near-interfacial H_i defect in an a-Y₂O₃/a-SiO₂ stack, 2.0 Å deep in the amorphous SiO₂ measured from interface #1, number of bonds: 1 to O for charge +1 e, 1 to Si for charge -1 e / TASK (remark: one site in one model; shallow levels aren't counted; includes a wider rearrangement of the stack) / q(EF = E_VBM), a-Y₂O₃ 1 e / q at EF = E_CBM of amorphous Y₂O₃ -1 e